First-principles data

Calculations on orthorhombic caesium calcium iodide with r²SCAN+rVV10 yield a calculated density of 4.11 g/cm^3, an energy above the lowest-energy combination of other phases of 15 meV per atom and an E_coh per atom of 3.30 eV atom⁻¹. As measured, it has a density of 4.1 g/cm³ (single crystal). With r²SCAN+U, we obtain for ordered inverse spinel manganese orthotitanate a ΔG(*OH) of 0.67 eV, an O₂ evolution overvoltage of 0.80 V, a free energy change from *OH to *O of 2.03 eV and an unsigned offset of the step free energy ΔG(OH → O) from 1.6 eV of 0.43 eV. Calculations on Cs24Pr7CrO24 in Cm, No. 8 with r²SCAN0 yield a formation energy per atom of -1.90 eV atom⁻¹. Calculations on carbon dioxide in Cmce, No. 64 with HSE06 yield a calculated bandgap energy of 8.44 eV. With r²SCANh, we obtain for HfV2O6 in Pbcn (remark: the magnetic order is undecided) a largest site-resolved magnetic moment of 0.76 Bohr magnetons, a magnetization of 0.26 T and an energy by which FM order is favored over the best competing order of 1 meV per magnetic atom. Calculations on tellurium(IV) fluoride in P212121, No. 19 with HSE06 yield a calculated bandgap energy of 5.87 eV. With r2SCAN, we obtain for PuOsSi in Pnma, No. 62 an average formation energy E_f for a vacancy set of 1.97 eV. With r2SCAN, we obtain for Ba2US6 in P42/nmc, No. 137 a calculated density of 4.92 g/cm^3, an energy above the lowest-energy combination of other phases of -16 meV per atom and an E_coh per atom of 4.80 eV atom⁻¹. With r2SCAN, we obtain for WC-type tantalum(III) nitride a shear modulus of elasticity of 258 GPa and an E-modulus of 625 GPa. When TaN (hcp) is measured, the Young's modulus is 575.6 GPa. With HSE06, we obtain for Ca3MgO4 in Pm-3m a total magnetic moment per atom of 0.00 μ_B/atom. With r²SCAN+rVV10, we obtain for GeSb3S6 in Cmc21 a volume per atom of 23.7 Å^3/atom. With r2SCAN, we obtain for Fe5Al6 in I4/mmm an rms Fermi velocity of 3.50 10⁵ m/s, a Drude plasma frequency for E ∥ a of 3.70 eV, a plasma frequency for light polarized along b of 3.70 eV and a Drude plasma frequency for E ∥ c of 0.67 eV. With optB86b-vdW, we obtain for NdTeSe2 in Cmcm, No. 63 a volume per atom of 26.7 Å^3/atom. Calculations on NaBa3NbO6 in R-3c, No. 167 with DD-r²SCANH with spin-orbit coupling yield an excess of the smallest direct bandgap over the fundamental bandgap at the DD-r2SCANH level of 0.00 eV. With r2SCAN, we obtain for the (100) face of ullmannite-type NiSbSe (remark: on (100), N next to Sb, H to Ni) a kinetic barrier to dissociation of surface-bound NH3 with the r2SCAN meta-GGA of 1.77 eV, a r2SCAN activation energy for NH3 dissociation from the gas phase of 1.20 eV, a r2SCAN energy of NH3 fragments coadsorbed on neighboring sites of 0.70 eV and a transition-state (TS) energy for NH3 splitting at the r2SCAN level of 1.201 eV. With r²SCAN+rVV10, we obtain for ordered Ga0.5Al0.5O in R-3m, No. 166 an elongation of the equilibrium crystal shape of 1, a Wulff shape flatness of 1.504, a dominant facet family's share of the equilibrium crystal shape (ECS) area of 31 %, an average surface energy γ_avg of the Wulff particle of 1.44 J/m2, a formation energy E_f of 5 nm NPs of -2.342 eV atom⁻¹ and an equilibrium crystal shape (ECS) sphericity Ψ of 0.88. Calculations on the (101) face of ordered CuAlTe0.5S1.5 in C2, No. 5 with r2SCAN (remark: on (101), next to Al and S) yield a r2SCAN activation energy for H2 dissociation from the gas phase of 0.623 eV, a kinetic barrier to dissociation of surface-bound H2 with the r2SCAN meta-GGA of 0.68 eV, a transition-state (TS) energy for H2 splitting at the r2SCAN level of 0.62 eV and a r2SCAN energy of H2 fragments coadsorbed on neighboring sites of -0.40 eV. With r2SCAN, we obtain for the (20-21) face of MnFeAs in P-62m, No. 189 a surface energy γ of 0.99 J/m2. With r2SCAN, we obtain for GdY3Te4I4 in Cmm2, No. 35 an incompressibility of 14 GPa. With r²SCAN+rVV10, we obtain for CaCu5-type lanthanum pentanickel a formation energy per atom of -0.23 eV atom⁻¹. In the lab, it shows a formation enthalpy of -157.8 kJ/mol (298 K, direct reaction calorimetry). With r2SCAN, we obtain for caesium dinitramide in Pca21, No. 29 a formation energy per atom of -0.46 eV atom⁻¹. When CsN3O4 (phase not stated) is measured, the formation enthalpy is -273.55 kJ/mol. Calculations on Sc5ZrCo4 in P4/mmm, No. 123 with r2SCAN yield a formation energy per atom of -0.27 eV atom⁻¹. Calculations on BaNb4O11 in P6322, No. 182 with r2SCAN yield a volume per atom of 13.5 Å^3/atom. Calculations on a H interstitial in nickel digermanide in Cmce, No. 64 with r2SCAN yield an interstitial hydrogen binding energy of -0.97 eV, an effective volume of one added hydrogen atom of 7.2 Å³ and a change in total cell magnetisation on addition of one hydrogen atom of 0.00 Bohr magnetons.